crystal  space group  theory  result
KNaAgF6  C2, no. 5  r2SCAN + spin-orbit coupling  Ag orbital moment for magnetization along [4 0 −3] 0.004 μ_B; orbital moment μ_L of Ag for b-axis magnetisation 0.066 μ_B
C8H10N4O5  P-1, no. 2  r2SCAN+rVV10  cell volume per atom 9.0 A^3/atom